formula	symmetry	functional	result
famatinite-type AsCu3Se4	-	DFT (r2SCAN)	mean Bader atomic volume of copper 14.9 Å³; mean Bader atomic volume of arsenic 19.9 Å³; mean Bader atomic volume of selenium 26.7 Å³
K2PuSnBr8	P2/m	r2SCAN+U	mean Bader atomic volume of potassium 22.6 Å³; mean Bader atomic volume of plutonium 22.1 Å³; mean Bader atomic volume of tin 19.3 Å³; mean Bader atomic volume of bromine 43.7 Å³